Calculated properties

According to r2SCAN meta-GGA, Y3ScPd2 (Immm) has a magnetic moment of 0.0 μB/atom.
According to r2SCAN meta-GGA, TiW3Fe8 (#156) has a magnetic moment of 1.6 μB/atom.
At the r2SCAN+U+rVV10 level, V3(P2O7)2 (#2) shows a magnetic moment of 0.0 μB/atom.
At the r2SCAN+rVV10 level, K3Y2PuS6 (#12) shows a magnetic moment of 0.4 μB/atom.
At the r2SCAN+U level, Li5PuO6 (#12) shows a magnetic moment of 0.0 μB/atom.
According to r2SCAN meta-GGA, Rb2Rh2US6 (C2/m) has a magnetic moment of 0.0 μB/atom.
According to r2SCAN meta-GGA, LuNpO4 (#166) has a magnetic moment of 0.3 μB/atom.
At the r2SCAN meta-GGA level, NiS2 (Pnnm) shows a magnetic moment of 0.0 μB/atom.
According to r2SCAN meta-GGA, Ti4Fe3Pt (#123) has a magnetic moment of 0.2 μB/atom.
According to r2SCAN meta-GGA, Nb2Mn5AlB2 (#127) has a magnetic moment of 0.8 μB/atom.
At the r2SCAN meta-GGA level, Ni15AlSn4 (#123) shows a magnetic moment of 0.1 μB/atom.
At the r2SCAN+U level, Li2CaNpF8 (#5) shows a magnetic moment of 0.2 μB/atom.
At the r2SCAN+U level, NaCoInF6 (#163) shows a magnetic moment of 0.3 μB/atom.
At the r2SCAN meta-GGA level, V2MoCr (#44) shows a magnetic moment of 0.0 μB/atom.
At the r2SCAN meta-GGA level, LaFeCuSi2 (#119) shows a magnetic moment of 0.0 μB/atom.
According to r2SCAN meta-GGA, Sc6ZnIn (#123) has a magnetic moment of 0.4 μB/atom.